Simulation summary

crystal & space group & functional & enthalpy of formation [eV per atom] \\
\hline
Ga$_3$Sr$_5$ & I4/mcm & r2SCAN meta-GGA & -0.38 \\